{"compound": "Zr₂Te₃SeCl₄", "space_group": "Cm", "system": "strained +4.5% in shear between [100] and [010]", "method": "r²SCAN", "lowest optical phonon at the zone centre (negative if imaginary) [cm⁻¹]": 53.91}